First-principles data

Q: What does r2SCAN+rVV10 give for V(110) on a rock salt-structured BaO(001) substrate?
A: The interface spacing is 2.16 angstrom.

Task: estimate the r2SCAN+rVV10 result for In(101) on Ga2O3(0001) (corundum structure).
Answer: interface spacing 2.10 angstrom

Q: What does r2SCAN+rVV10 give for Bi(0001) on a HfO₂(1̄11) (baddeleyite type) substrate?
A: The interface spacing is 2.34 angstrom.

Q: What does r2SCAN+rVV10 give for Ir(111) on an ilmenite-structured ZnTiO₃(0001) substrate?
A: The interface spacing is 2.07 angstrom.

Q: What does r2SCAN+rVV10 give for Ag(001) on a fluorite-structured PbF₂(111) substrate?
A: The interface spacing is 2.38 angstrom.

Task: estimate the r2SCAN+rVV10 result for Rh(111) on a thortveitite-structured Sc₂Si₂O₇(110) substrate.
Answer: interface spacing 2.05 angstrom

Q: What does r2SCAN+rVV10 give for Mo(110) on TiO2(001) (anatase structure)?
A: The interface spacing is 1.38 angstrom.

Q: What does r2SCAN+rVV10 give for TiN(001) on a B-terminated aluminium diboride-structured ScB₂(0001) substrate?
A: The interface spacing is 2.24 angstrom.

Task: estimate the r2SCAN+rVV10 result for Sn(100) on a monazite-structured LaPO₄(010) substrate.
Answer: interface spacing 2.34 angstrom

Q: What does r2SCAN+rVV10 give for Cd(0001) on a scheelite-structured CaMoO₄(001) substrate?
A: The interface spacing is 2.67 angstrom.

Q: What does r2SCAN+rVV10 give for In(101) on a rutile-structured SnO₂(101) substrate?
A: The interface spacing is 2.12 angstrom.

Q: What does r2SCAN+rVV10 give for In(101) on a β-YF3-structured YF₃(111) substrate?
A: The interface spacing is 2.27 angstrom.

Q: What does r2SCAN+rVV10 give for Ag(001) on Sn-ended CaSnO3(010) (orthorhombic perovskite structure)?
A: The interface spacing is 1.96 angstrom.

Q: What does r2SCAN+rVV10 give for Pt(001) on WO3(001) (monoclinic tungsten trioxide structure)?
A: The interface spacing is 1.43 angstrom.

Q: What does r2SCAN+rVV10 give for W(110) on a β-NaFeO2-structured MgSiN₂(100) substrate?
A: The interface spacing is 1.70 angstrom.

Q: What does r2SCAN+rVV10 give for Cr(110) on a monazite-structured LaPO₄(010) substrate?
A: The interface spacing is 1.59 angstrom.

Task: estimate the r2SCAN+rVV10 result for Be(0001) on a fluorite-structured SrF₂(111) substrate.
Answer: interface spacing 2.15 angstrom

Q: What does r2SCAN+rVV10 give for Bi(0001) on a rock salt-structured CaO(110) substrate?
A: The interface spacing is 2.32 angstrom.

Q: What does r2SCAN+rVV10 give for Pt₃Sn(111) on a HfO₂(110) (polar orthorhombic hafnia type) substrate?
A: The interface spacing is 2.22 angstrom.

Task: estimate the r2SCAN+rVV10 result for Sc(0001) on Mg-ended KMgF3(001) (cubic perovskite structure).
Answer: interface spacing 2.36 angstrom

Q: What does r2SCAN+rVV10 give for CuPd(110) on a ζ-Fe2N-structured Mo₂C(101) substrate?
A: The interface spacing is 1.88 angstrom.

Task: estimate the r2SCAN+rVV10 result for Ru(0001) on a C(110) (diamond type) substrate.
Answer: interface spacing 1.89 angstrom

Task: estimate the r2SCAN+rVV10 result for Ag(111) on an orthorhombic perovskite-structured LaGaO₃(120) substrate.
Answer: interface spacing 2.00 angstrom

Q: What does r2SCAN+rVV10 give for Ir(111) on a thortveitite-structured Y₂Si₂O₇(111) substrate?
A: The interface spacing is 1.99 angstrom.

Task: estimate the r2SCAN+rVV10 result for Ni(001) on a V-terminated cubic perovskite-structured SrVO₃(001) substrate.
Answer: interface spacing 1.62 angstrom

Q: What does r2SCAN+rVV10 give for Ti(0001) on a Hf-terminated orthorhombic perovskite-structured SrHfO₃(010) substrate?
A: The interface spacing is 1.32 angstrom.

Q: What does r2SCAN+rVV10 give for Ir(111) on a TiO₂(100) (rutile type) substrate?
A: The interface spacing is 1.84 angstrom.

Q: What does r2SCAN+rVV10 give for CuAu(101) on a scheelite-structured LiYF₄(112) substrate?
A: The interface spacing is 2.16 angstrom.

Q: What does r2SCAN+rVV10 give for Pt3Sn(111) on C(0001) (graphite structure)?
A: The interface spacing is 3.56 angstrom.

Task: estimate the r2SCAN+rVV10 result for Ca(001) on HfSi(210) (FeB structure).
Answer: interface spacing 2.31 angstrom

Task: estimate the r2SCAN+rVV10 result for Ru(0001) on a rutile-structured IrO₂(110) substrate.
Answer: interface spacing 1.52 angstrom

Task: estimate the r2SCAN+rVV10 result for Ir(111) on an orthorhombic perovskite-structured LaScO₃(100) substrate.
Answer: interface spacing 2.02 angstrom